compound; symmetry; case; method; remark; result
the aqueous cleavage of the Si-C bond of Si(OSiH3)2(OH)-CH3 (a cluster model of a low-k organosilicate) by water (helped by NH3); -; 3 further explicit waters, etchant at 1 mol/L, associative path; ωB97M-V/C-PCM//B3LYP-D4; this method missed its lab check; "ΔG‡ at 25 °C (maximum rise in G from the reactants or any prior minimum) 167.7 kJ mol⁻¹; log10 k (Eyring, per bond, k in s⁻¹, 25 °C, 1 M etchant) -16.6"
WOCl4(ads) on clean Rh(111); -; intact molecule, surface coverage 1.01 nm^-2; rev-vdW-DF2; "the same calculation in r2SCAN+rVV10 missed its lab check; partly dissociated, with a bond stretched by over 18%; at best metastable, as a reacted form is lower in r2SCAN+rVV10"; adsorption energy E_ads (negative = exothermic) -3.18 eV
Ti2N; P42/mnm; point defect Zn_Ti; PBEsol on r2SCAN geometries; not checked against measurements; Zn impurity formation energy, referenced to bulk Zn and bulk Ti 3.22 eV
Sc,Mo-codoped polar orthorhombic Hf0.5Zr0.5O2 (Pca2₁) with 12.5% Sc and 6.25% Mo on the cation sites; -; 0 GPa, Hf13Zr13Sc4Mo2O64 quasirandom supercell, single configuration; r2SCAN+rVV10; -; "volume per cation 33.34 Å^3; mean polar displacement of the anions from their fluorite sites 0.266 Å"
Ru(0001) (clean); -; gain peak (mostly the bend of CH bonded to two C and N) in the infrared difference spectrum (after less before, reacting groups only, field normal to the surface, 20 cm-1 line width) of the step SiH3(NiPr2) → SiH3* + NiPr2*, 1.0 nm² surface cell; r2SCAN+rVV10; "such values missed their lab check in r2SCAN+rVV10; the product may have lower forms"; ω_harm 1338 cm-1
ScAl2; Fd-3m; unsupported (110) film with a thickness of 1.69 nm, made, 13 atomic layers, Al-terminated on both sides, T = 300 K, transport along [1-10], projected onto atomic spheres; r2SCAN meta-GGA; -; "relative contribution of atomic layer 1 from the top (aluminum) to the ballistic conductance 3.2 %; relative contribution of atomic layer 2 from the top (aluminum and scandium) to the ballistic conductance 16.1 %; relative contribution of atomic layer 3 from the top (aluminum) to the ballistic conductance 1.4 %; relative contribution of atomic layer 4 from the top (aluminum and scandium) to the ballistic conductance 16.3 %; relative contribution of atomic layer 5 from the top (aluminum) to the ballistic conductance 0.8 %; relative contribution of atomic layer 6 from the top (aluminum and scandium) to the ballistic conductance 11.8 %"
the reaction CNH2* → CNH* + H* on Pt(111); -; -; rev-vdW-DF2; not checked against measurements; energy of reaction with all species adsorbed separately 0.63 eV
amorphous In-Ga-O with In:Ga = 2:1; -; "In atom (with a share of the trapped electrons; neighbours O at 2.12, 2.20 and 2.26 Å; nearest metal Ga at 2.88 Å; 1.81 Å from the defect) at an O vacancy (charge 0; the missing O was bonded to 2 In and 2 Ga; nearest metals In at 1.8 Å, Ga at 1.8 Å, In at 2.1 Å, Ga at 2.3 Å and Ga at 3.7 Å)"; HSE06 on r2SCAN geometries; "such values missed their lab check, which had only other elements; a learned potential made the glass"; "C_Q (e²qQ/h) of ¹¹⁵In -364 MHz; quadrupolar asymmetry parameter ηQ 0.75"
amorphous In-Ga-O with In:Ga = 1:1; -; "H atom (of a hydroxyl; nearest O at 1.004 and 1.64 Å; its O has Ga at 1.94 Å (which has 4 O), In at 2.28 Å (6 O), In at 2.40 Å (4 O)) at interstitial H (charge -1; as a hydroxyl; nearest metals Ga at 2.3 Å, Ga at 2.6 Å, In at 2.6 Å, Ga at 2.6 Å and In at 2.7 Å)"; r2SCAN meta-GGA; "such values missed their lab check, which had only other elements; a learned potential made the glass; metals trap two of the electrons, and in HSE06 such forms are almost never as stable as charge +1; includes a lasting rearrangement of the glass"; "²H quadrupole coupling C_Q (eQV_zz/h) 0.180 MHz; quadrupolar asymmetry parameter ηQ 0.07"
third transition state in the aqueous cleavage of the Si-N bond of SiF3-NHSiH3 (a cluster model of silicon nitride) by F⁻; -; "6 further explicit waters, etchant at 1 mol/L, associative path; at this point: H transfer"; ωB97M-V/SMD//B3LYP-D4; -; "WBI of the Si–N bond to the leaving group 0.52; IAO-derived charge of the silicon center 1.95 e; q_IAO(leaving N) -1.05 e"
the reaction Ni(acac)2* → Ni(CH3C(O)CC(CH3)O)(acac)* + H* on Al/Ni-terminated NiAl(110) precovered with 3.0 C2H5 per nm²; -; 1.64 nm² cell, acac: acetylacetonate; r2SCAN+rVV10//rev-vdW-DF2; the same calculation in rev-vdW-DF2 missed its lab check on clean surfaces' barriers; "energy barrier for the surface reaction from the adsorbed initial state 2.33 eV; change in transition-state energy from the clean surface, with both energies relative to the gas 0.18 eV"
amorphous In-Zn oxide (In:Zn = 1:1); -; "O atom (bonded to 1 In and 2 Zn; 2.55 Å from the defect) at an O vacancy with one H 3.6 Å away (charge -1; as H on metal; the missing O was bonded to 1 In and 3 Zn; the metals nearest to the vacant site are In at 2.0 Å, Zn at 2.1 Å, In at 2.4 Å, In at 2.6 Å and Zn at 3.1 Å)"; LAK on r2SCAN geometries; "such values missed their lab check; a learned potential made the glass; it may ionize in a larger cell; metals trap two of the electrons, and in HSE06 such forms are almost never as stable as charge +1"; nuclear quadrupole coupling constant C_Q of ¹⁷O -4.49 MHz
reaction SiH3N(CH3)2* → N(CH3)2* + SiH3* on Si-terminated IrSi(011) (axes b < a < c) precovered with 19.1 Ir per nm²; -; supercell area of 1.57 nm²; r2SCAN+rVV10//rev-vdW-DF2; "the same calculation in rev-vdW-DF2 missed its lab check on clean surfaces' barriers; only an estimate, as no saddle converged; a reactant or product has no intact minimum; further bonds break past the saddle"; transition-state energy referenced to the vapour-phase reactant -1.81 eV
Si–O bond cleavage in Si(OSiH3)(OH)2-OH (a cluster model of SiO2) by H3PO4 together with H3O⁺ in aqueous solution; -; reactants plus 3 explicit H2O, preformed etchant complex conc. 1 M, associative mechanism; PBE0-D3(BJ)/SMD//B3LYP-D4; "this method missed its lab check; the change with temperature is unreliable"; "common logarithm of the transition-state theory (TST) rate per bond per second with 1 molar pre-associated etchant at 80 °C 1.1; common logarithm of the transition-state theory (TST) rate per bond per second with 1 molar pre-associated etchant at 160 °C 1.3"
subsurface B interstitial at the Al-terminated θ-CuAl2(001) surface; -; B in its lowest-energy position at 2.15–5 Å depth, 1.4 atoms nm⁻²; rev-vdW-DF2; -; "wavenumber ν̃ of the lowest of three localised boron vibrations in a static lattice 376 cm-1; intermediate frequency among the three frozen-host vibrational modes of the boron atom 397 cm-1; highest of the three vibrational frequencies of B (host atoms fixed) 655 cm-1"
amorphous Ga-Zn-O with Ga:Zn = 1:1; -; O atom (bonded to 2 Ga and 2 Zn at 1.85 to 2.32 Å), pristine, quenched model 8; r2SCAN meta-GGA; "such values missed their lab check; a learned potential made the glass"; "nuclear quadrupole coupling constant C_Q of ¹⁷O 4.67 MHz; quadrupolar asymmetry parameter ηQ 0.58"